First-principles data

Formula, Symmetry, Case, Method, "m_Re, lowest-energy state [μ_B]", ΔV_rel (ground state) [Å^3], d_min(Re-Ta) in the lowest-energy configuration [Å], d_min(Re-Al) in the lowest-energy configuration [Å]
Ta2AlC, P63/mmc, "Re migration by the vacancy mechanism, on Al's site, paired with a vacancy of Al", r²SCAN, 0, -0.3, 2.79, 2.92